{"formula": "reaction Mo(CH2CHCH2)Cp(CO)2* + H* → MoCp(CO)2* + CH3CHCH2* on Mo(321)", "xc": "optB88-vdW//rev-vdW-DF2", "remark": "the same calculation in rev-vdW-DF2 missed its lab check; an adsorbate's ring lies on the surface, and has nearly left its metal; the saddle is only one stage's, and another may be higher; the barrier may be far too high, as the path may not begin at the reactant's lowest pose; DFT didn't follow the whole path", "barrier height from the separately adsorbed reactants [eV]": 1.22}
{"formula": "IrO(CH₂CHCHCH₂) adsorbed on the Ir (100) facet", "xc": "rev-vdW-DF2", "remark": "some starts fell apart, so it may be short-lived", "shortest adsorbate-surface Ir-Ir bond length [Å]": 2.52, "closest C(ads)–Ir(surf) contact [Å]": 2.13, "closest O(ads)–Ir(surf) contact [Å]": 1.94, "d_Ir–C of the adsorbed species [Å]": 2.06, "intra-adsorbate C–C bond length [Å]": 1.49, "d_Ir–O of the adsorbed species [Å]": 1.88}